Simulation summary

NbW2SiGe5 (space group Cm), (010) surface, 7.0 Å film / PBEsol / work function Φ 4.4 eV
ordered Cs$_{0.25}$Rb$_{0.75}$BaI$_{3}$ (space group Pm) / LDA (remark: doubtful: it includes the strain energy of another functional's geometry) / excess enthalpy over a mechanical mixture of Pnma CsBaI$_{3}$ and Pnma RbBaI$_{3}$ 0.399 meV atom⁻¹